crystal  space group  case  method  vacuum work function [eV]  experimental value
A15 Mo  -  (001) surface plane, 5.6 Å thick film  MS0  4.08  Mo (bcc, Im-3m): work function = 4.53 eV (single crystal, (001) face)
VB  #141  (110) surface plane, 6.3 Å thick film  MS-PBEl  4.45  -
Ca5Zn4Ge  -  film with its surfaces parallel to the (110) planes, about 10 Å thick, orientation given in the ordered crystal's axes, with strontium in place of the outermost calcium  r²SCAN  2.73  -
AlB2-type MgB2  #191  (10-11) surface plane, 8.5 Å thick film  HSEsol  3.45  -